DFT results

| Formula | Symmetry | Case | Method | Remark | Result |
|---|---|---|---|---|---|
| hydroxylated wurtzite ZnO(0001), with 5.6 bridging OH per nm² | - | C atom (in C5H14NOSn; bonded to H, 2 C and Sn) of the adsorbed product of the step O-Sn(iPr)(NMe2)2* + H2O → O-Sn(iPr)(NMe2)(OH)* + HNMe2 (earlier: Sn(iPr)(NMe2)3 binds at O-H and loses NMe2 as HNMe2), coverage 0.92 per nm² | HSE06 ΔSCF on r2SCAN+rVV10 geometries | not checked against measurements; the slab has an unscreened polarization field; the product may have lower forms | core-level C 1s binding-energy shift (relative to C bonded to H, 2 C and Sn in gaseous Sn(iPr)(NMe2)3) -2.26 eV |
| Al3Y | P63/mmc | interstitial O next to a vacancy of Y | LAK + defect scattering theory | not checked against measurements | residual resistivity in the dilute limit (averaged over directions) 59.9 μΩ cm per at.% |
| an O vacancy near the interface of amorphous Al2O3 on monolayer MoS2 | - | 6.3 Å into the amorphous Al2O3 from interface 2, at a site bonded to 3 Al, Fermi level at the VBM of monolayer MoS2, against O2 molecules | r2SCAN+rVV10 | one site in one model; includes a wider rearrangement of the stack; an unsure charge correction; not checked against measurements | formation energy (charge +1) 4.11 eV |
| Langmuir–Hinshelwood step MoF5* + H* → MoF4* + HF* on the (110) surface of Mo precovered with 10.7 H per nm² | - | 1.12 nm² of surface per periodic cell | rev-vdW-DF2 | this method missed its lab check on clean surfaces' barriers; an adsorbed state may be short-lived; only an estimate, as no saddle converged | activation barrier from the separately adsorbed reactants 1.72 eV |
| monoclinic HfO2 | P21/c | W on Hf's site next to a vacancy of O, on the O site with 3 Hf neighbours at a mean 2.08 Å, net spin 1 μB at charge +3 and 2 μB at charge +2 | HISS | the spin is unsure; the pair isn't bound at some charges; such barriers missed their lab check, and real ones can be far lower | Marcus capture barrier (electron capture at charge +3) 0.97 eV |
| Al(CH3CH(CH2)CH3)2Cp adsorbed on the Al termination of NiAl(100) | - | - | RPBE//rev-vdW-DF2 | the same calculation in rev-vdW-DF2 missed its lab check on binding energies; a bond is so stretched that an adsorbate may be little more than its pieces; an adsorbate's ring lies on the surface, and has nearly left its metal | harmonic free energy of adsorption at 10 Pa (200 °C) 0.69 eV; harmonic free energy of adsorption at 10 Pa (300 °C) 1.03 eV; harmonic free energy of adsorption at 10 Pa (400 °C) 1.36 eV |
| amorphous Ga-Zn-O with Ga:Zn = 2:1 | - | O atom (neighbours Ga at 1.81 Å (which has 4 O), Ga at 1.85 Å (3 O), Zn at 1.99 Å (4 O); 3.6 Å from the defect) at an O vacancy holding one H (charge 0; as H on metal; the missing O was bonded to 2 Ga and 1 Zn; nearest metals Ga at 1.7 Å, Ga at 1.9 Å, Zn at 2.0 Å, Zn at 3.1 Å and Ga at 3.3 Å) | LAK on r2SCAN geometries | not checked against measurements; a learned potential made the glass; it may ionize in a larger cell; this form is never the stable one in HSE06 | isotropic ¹⁷O hyperfine coupling -103 MHz; principal ¹⁷O hyperfine value (smallest in size) -95.0 MHz; principal ¹⁷O hyperfine value (middle in size) -95.0 MHz; principal ¹⁷O hyperfine value (largest in size) -119 MHz |
| low-cristobalite SiO2(101) carrying 4.9 single (Q³) SiOH groups per 100 Å² | - | reaction O-Al(iBu)2* → O-AlH(iBu)* + Me2C=CH2 (β-hydride elimination; following O-H* + Al(iBu)3 → O-Al(iBu)2* + isobutane; the grafted Al is bonded to one O and one OH of the surface), calculated in a cell of 1.63 square nanometers | RPBE//r2SCAN+rVV10 | not checked against measurements; a higher saddle may lie on the way; the path ends above the lowest product, and the step's own rise may be far lower | overall barrier (largest rise from any state to a later one, desorption included) 1.62 eV |
| gas-phase ion-pair formation e⁻ + GaH(NMe2) → GaH⁻ + NMe2⁺ (rearranged) + e⁻ | - | - | r2SCAN-D4//ωB97X-D3(BJ) | not checked against measurements | thermochemical threshold energy at 0 K 7.38 eV |
| a (001) superlattice of perovskite SrTiO3 and SrZrO3 | - | 1 and 3 cation planes in turn, stress-free, space group Pc, pseudocubic axes a ≤ b, single domain at 0 K and fixed strain | DFT (PBEsol) | not checked against measurements; the cell is polar, so this may be a frozen ferroelectric's response; omits the quantum motion that keeps real SrTiO3 non-polar | permittivity between fields of ±1 MV/cm (normal to the layers) 50.7; polarization induced by 1 MV/cm (normal to the layers, in the stiffer sense) 4.38 μC/cm²; energy density stored at 1 MV/cm (normal to the layers, in the stiffer sense) 2.17 J/cm³ |
| O2 adsorbed on the Rh(211) surface with 1.7 preadsorbed acetylacetonate ligands per nm² | - | 1.78 nm² cell, acac: acetylacetonate | RPBE//rev-vdW-DF2 | the same calculation in rev-vdW-DF2 missed its lab check on clean surfaces; an adsorbed state may be short-lived | adsorption energy (negative if bound) -1.64 eV |
| oxidative addition reaction IrH(PF3)3 + SiH2Cl2 → IrH2(SiHCl2)(PF3)3 in the gas phase | - | - | ωB97X-D3(BJ) | - | Si-H distance (broken bond, in the product) 2.62 Å; Si-H Mayer bond order (broken bond, in the product) 0.10; Ir-Si distance (new bond in the product) 2.37 Å; Ir-Si Mayer bond order (new bond in the product) 0.76; Ir-H distance (new bond in the product) 1.62 Å; Ir-H Mayer bond order (new bond in the product) 0.74 |
| diamond-cubic Ge | Fd-3m | N on Ge's site next to Sn on Ge's site, net spin 0 μB at charge +1 and 1 μB at charge 0 | DD-r2SCAN | depends on the cell's size | transition level above valence band (+1/0) 0.26 eV; transition level below conduction band (+1/0) 0.44 eV |
| pristine Cu2O(111) | - | etch step *Cu + *OH + HBr(g) → *Cu-Br + H2O(g) (HBr turning OH into H2O; once the site has reacted with 1 HBr), computational cell spanning 1.24 nm² in the surface plane | r2SCAN+rVV10 | not checked against measurements; a barrierless path may exist; a higher saddle may lie on the way; the saddle covers only a later part of the step; the surface is metastable, as it has a lower form | activation barrier (from the adsorbed state) 0.29 eV; transition-state energy (relative to the separated reactants) -0.57 eV; overall barrier (largest rise from any state to a later one, desorption included) 0.79 eV |
| β-Si3N4(0001) (6.0 OH/nm², 6.0 NH/nm²) after uptake of 0.7 HF/nm² | - | simulation cell with a 1.50 nm² cross-section parallel to the surface | r2SCAN+rVV10 | the starting surface has a lower form | highest occupied level of the slab's upper half (relative to vacuum) -6.10 eV; lowest unoccupied level of the slab's upper half (relative to vacuum) -0.97 eV |
| Zr2Al2O7 (amorphous) | - | reaction Al-O + H2 → Al-H + H-O of one molecule with one Al-O bond, at a 1.83 Å scissile bond chosen as representative, where the attacked aluminum has 5 O ligands and the leaving oxygen binds 2 Al and 1 Zr at 105° and 152° to the bond | r2SCAN on r2SCAN+rVV10 geometries | the same calculation in r2SCAN+rVV10 missed its lab check on reaction energies; a learned potential made the glass; other bonds change too; the search is unsure in glasses with a metal | reaction energy (from the free gas and the empty glass, negative if favourable) 1.64 eV |
| (2×1)-reconstructed Si(100) surface with one Si–NH2 and one Si–H per dimer, all Si–NH2 on the same side of the row | - | F atom (in C4F6; bonded to C; one of 6 alike) of reacted hexafluorobutadiene (turned into C4H4F6N2 (with H4N2 from the slab, on Si)), surface coverage 0.85 nm⁻² | r2SCAN on r2SCAN+rVV10 geometries | other products may be lower | Bader charge of F (ground state) -0.66 e; Bader charge of F (with the core hole, counting its charge) 0.05 e; adsorbate's gain of Bader electrons with the core hole (which overstates the charge transfer) 0.40; range of the initial-state F 1s shifts over the like atoms (highest less lowest) 0.67 eV |
| a-AlOF | - | ligand transfer F* + SnCl4 → Cl* + SnFCl3, which hands Cl to a top Al atom (originally bonded to 4 F and 2 O), simulation cell with a 1.39 nm² cross-section parallel to the surface | r2SCAN+rVV10 | one site of one small amorphous model; the starting site has a lower form | length of the new Cl-Al bond in the product 2.60 Å |
| sapphire (aluminium oxide) | - | Mn-for-Al substitution, charge 0, spin 2, about C1 symmetry, nucleus: O with 3 Al at 1.83 to 1.96 Å and 1 Mn at 2.08 Å, 2.08 Å from the atom with the most spin | r2SCAN on HSE06 geometries | in a test radical the isotropic part was over 25% off the all-electron value | isotropic ¹⁷O hyperfine coupling a -11.9 MHz; axial ¹⁷O hyperfine coupling b (A∥ = a + 2b) -2.04 MHz |
| Si3N4 on polar-face Al0.25Ga0.75N | - | Ga atom (bonded to 3 N at 1.95 to 2.02 Å; 1.8 Å from the defect's centre; 4.0 Å into the Al0.25Ga0.75N from the interface at the N face (000-1) of Al0.25Ga0.75N) at an N vacancy (charge -1; 3.3 Å into the Al0.25Ga0.75N from the interface at the N face (000-1) of Al0.25Ga0.75N) in a stack | HSE06 ΔSCF | atoms' shifts narrowly missed their lab check; one small model of the interface | core-level Ga 2p binding-energy shift (relative to the mean line inside the Al0.25Ga0.75N without the defect) -0.35 eV |
| CH2CH2I on the Ru(0001) surface at a trimethylenemethane precoverage of 2.9 nm⁻² | - | 1.02 nm² cell, tmm: trimethylenemethane | optB88-vdW//rev-vdW-DF2 | the same calculation in rev-vdW-DF2 missed its lab check on clean surfaces; an adsorbed state may be short-lived | formation energy (against CH4(g), HI(g) and H2(g)) 1.96 eV |
| CO2(ads) → CO(ads) + O(ads) on Ir(211) at an O precoverage of 9.1 nm⁻² | - | 1.09 nm² of surface per periodic cell | RPBE//rev-vdW-DF2 | the layer has a lower arrangement that the search missed; the layer rearranges into a higher form than its reference, and a lower one may exist; the search may have missed a lower arrangement of the layer; the reactant is unbound in this method, so this means little | activation barrier from the adsorbed reactant 2.13 eV |
| luzonite-type Ga3AlAs4 | - | Ca-for-Al substitution, ordered phase of the alloy | DFT (r2SCAN) | - | unpaired electrons (charge 0) 1; unpaired electrons (charge -1) 0.0 |
| pristine tungsten (110) substrate | - | Sn atom (bonded to 4 W of the surface) of reacted SnCl4 (split into Sn (on W) and 4 × Cl (on W)), surface coverage 0.88 nm⁻² | RPBE ΔSCF on r2SCAN+rVV10 geometries | not checked against measurements; other products may be lower | core-level Sn 3d5/2 binding-energy shift (relative to Sn bonded to 4 Cl in gaseous SnCl4, after adding the adsorbate-free surface's work function) -5.89 eV |